Computed values

CdSb2O6 [P312] by r2SCAN -> V/N 13 Å³/atom
Nb5MoC6 [Cmcm] by LDA -> V/N 11 Å³/atom